Computed values

Compound; System; Functional; Remark; Segregation energy from a substitutional site in bulk Al3Sc (negative if bound) [eV]
P substituting for Sc at the Σ5 (310)[001] symmetric tilt grain boundary in L12 Al3Sc; substituting on the most compressed Sc site, one solute atom per 1.06 nm²; DFT-r2SCAN; "not checked against measurements; the solute relaxes over 1 Å off that site"; -0.16